VPtSe4, sheet; LDA; largest spin moment on one atom: 1.193 μB